At the r2SCAN level, an extra B atom in amorphous WSi2 (mean over cells, at the highest saddle of the easiest endless path) (remark: a learned potential made the glass) shows a shortest B–host distance of 2.00 Å and a number of nearest neighbors of B of 4.7.
At the r2SCAN level, arsenic vacancy near the HfO2/GaAs(110) interface (3.1 Å into the GaAs from interface 1, the upper (110) face of GaAs against HfO2, at a site bonded to 4 Ga, Fermi level at the VBM of GaAs, against grey As) (remark: one site in one model; the defect moves or rebonds away from this site; not converged with the cell's size; not checked against measurements) shows a defect formation energy in charge state -3 of 4.30 eV.
At the DD-r2SCAN level, Bi on Sn's site in rutile SnO2 (P42/mnm) (net spin 0 μB at charge +1 and 1 μB at charge 0) (remark: such values missed their lab check) shows a ΔE_rel at q = +1, initial geometry q = 0 of 1.06 eV, a S (q = +1, from the q = 0 geometry) of 17, a ħΩ (charge +1, +1/0 configuration coordinate) of 60 meV, a ħΩ (charge 0, +1/0 configuration coordinate) of 56 meV and a 0 K emission peak width (FWHM) for capture of a VBM hole by the 0 charge state of 0.59 eV.
At the optB86b-vdW on r2SCAN geometries level, Mn migration by the vacancy mechanism in Ni2Si (Pnma) (on Ni's site, paired with a vacancy of Ni, axes b < a < c) (remark: not checked against measurements) shows a solute–vacancy binding enthalpy at 0 K (positive when the pair is bound) of 0.17 eV.
According to HSE06 ΔSCF, an O atom (bonded to 1 S at 1.50 Å and 1 Zn at 2.04 Å with an angle of 128°; bonded to the added S; 1.5 Å into the amorphous InGa3Zn2O8 from the interface) at an O vacancy with added S (charge +6; 0.3 Å into the amorphous InGa3Zn2O8 from the interface) in a stack of a-Al2O3/a-InGa3Zn2O8 stack (remark: atoms' shifts narrowly missed their lab check; one small model of the interface; includes a wider rearrangement of the stack; an unsure alignment; atoms move off their sites; the passivant doesn't stay bonded at the defect) has an O 1s BE shift vs. the same atom without the defect of 2.73 eV.
According to DD-PBE0 on HSE06 geometries, interstitial W in zinc-blende SiGe (F-43m) (an ordered alloy, charge +1, spin 1/2, about C3v symmetry, nucleus: Si with 4 Ge at 2.39 to 2.40 Å, 4.62 Å from the atom with the most spin, mean of 3 alike) (remark: sensitive to the k-mesh) has a spin-up minus spin-down electron count in the atom's Voronoi cell of 0.003 electrons.
At the PBEsol on HSE06 geometries level, La on Zr's site next to W on Hf's site in HfZrO4 (Pc) (polar orthorhombic phase, Hf and Zr in alternate (001) planes, charge -1, spin 1, about C1 symmetry, nucleus: W with 7 O at 1.93 to 2.26 Å, part of the defect and with the most spin) (remark: transition-metal guests' couplings missed their lab check; the orbital term is left out, and may be large; the isotropic part lacks core polarization) shows a b(¹⁸³W) (hyperfine tensor with A∥ = a + 2b) of 8.80 MHz.
According to PBEsol, atomic Mo adsorbed on the Mo/Si-terminated surface of (110)-oriented C11b MoSi2 (ideal cut) (remark: the same calculation in r2SCAN missed its lab check on pure metals' adatoms; its lowest form is Mo on Si's site plus Si adatom; this ideal face wouldn't be stable in equilibrium) has an activation energy for migration along [-110] of 1.80 eV, an E_TS − E(lowest metastable state) on the migration path along [-110] of 0.33 eV, a diffusion barrier E_m perpendicular to [-110] of 1.72 eV and an energy barrier for migration transverse to [-110] from the lowest metastable minimum on the path of 0.24 eV.
At the HSE06-D3(BJ)//r2SCAN+rVV10 level, the reaction Ni* + 2 HCl(g) + 2 CO(g) → Ni vacancy holding 2 H + NiCl2(CO)2(g) at a top Ni atom (originally bonded to 5 O) on clean NiO(100) (1.38 nm² cell) (remark: not checked against measurements) shows an overall ΔE per removed atom of -0.72 eV.
At the r2SCAN ΔSCF level, the N–F complex (N_O–F_O) in cubic Sc2O3 (charge 0, atom: Sc with 1 N at 2.03 Å, 4 O at 2.03 to 2.21 Å and 1 F at 2.33 Å, 2.0 Å from the defect) (remark: such values missed their lab check, which had only other elements) shows a scandium 2p core-electron binding energy minus its value at the same site in the defect-free lattice of -0.56 eV, a ΔE_B(Sc 2p) relative to the perfect-crystal Sc site average of -0.59 eV, an initial-state Sc 2p binding-energy shift with respect to the corresponding site in the pristine crystal of -0.33 eV and a ΔE_B(Sc 2p) due to final-state effects (vs. the same site in the pristine host) of -0.23 eV.
At the r2SCAN level, cleavage through a sheet of Si on Al sites in the (01-12) plane of Al2O3 (R-3c) (corundum-type structure, 2.05 Si per nm² or 1 per 2 primitive cells of the plane, neutral cell, cut between atomic planes 1.35 Å apart, with O outermost on both sides, with Si in the crystal before cleaving) shows a Bader charge on Si of 2.44 e, a shortest Si-O interatomic distance of 1.728 Å, an atomic magnetic moment of silicon of 0.39 μB and a length increase ΔL perpendicular to the sheet of 0.06 Å.
At the PW6B95-D3(BJ)//ωB97X-D3(BJ) level, the gas-phase reaction RhCl(CO)2 + CH3CH2OH → Rh(CH3CH2O)(CO)2 + HCl (remark: the same calculation in ωB97M-V missed its lab check on activation energies; the saddle lies below the separated products) shows a ΔH‡ (298 K, singlet path, vs. separated reactants) of 34.7 kJ/mol.
According to r2SCAN+rVV10 on r2SCAN geometries, cleavage on the (211) plane of SrF2 (Fm-3m) (fluorite-type structure, cut between atomic planes 1.18 Å apart, with Sr and F outermost on both sides) (remark: not checked against measurements; the clean faces are a reconstruction, which may need heat to form) has a relaxed W_sep (1×1 cell, total for the two surfaces) of 1.57 J m-2.
According to r2SCAN+rVV10 on r2SCAN geometries, an extra W atom in amorphous SiO2 (charge +3, Fermi level at mid-gap, mean over cells' lowest sites) (remark: not checked against measurements; a learned potential made the glass) has a solution energy relative to bulk W of 9.10 eV and an incorporation energy relative to an isolated W atom of 0.75 eV.
According to RPBE, Sb_5 cluster on Ru(0001) fully covered with H occupying the fcc hollow sites (lowest form found, unreacted with the surface) (remark: the same calculation in r2SCAN+rVV10 missed its lab check; a larger cell may hold a lower, longer shape) has an E_b/n relative to isolated gas-phase atoms (positive = bound) of 2.42 eV and an energy to split into supported clusters of 3 and 2 atoms of -0.62 eV.
According to r2SCAN+rVV10//rev-vdW-DF2, atomic N adsorbed on Ir(111) precovered with 1.9 (MeCp) per nm² (1.61 nm² cell) (remark: the same calculation in rev-vdW-DF2 missed its lab check on clean surfaces) has a formation energy referenced to gas-phase NH3 and H2 of 0.61 eV.